Computed values

ordered InP₀.₅Sb₀.₅ (space group P-4m2, tetragonal) by PET-MAD-S 1.6 (machine-learned potential) => cell volume per atom 30.1 Å3/atom
Ba2Zr6BCl17 (space group I4/m) by DFT (PBEsol) => calculated largest spacing between adjacent energy levels near the Fermi level 1.260 eV, calculated highest occupied to lowest unoccupied eigenvalue gap 1.060 eV
PdCoNi (space group P3m1, trigonal) by DFT (PBE) => magnetization M 0.93 μ_B/atom
YScTa₂O₈ (space group P2, monoclinic), neutral Yᵢ defect, 24-atom supercell by DFT (PBEsol) => largest displacement of a host atom 0.635 Å